Simulation summary

Q: What does PET-OMat-S (machine-learned potential) give for Zn5S3Se2 in C2, No. 5?
A: The volume is 21.5 Å³ per atom.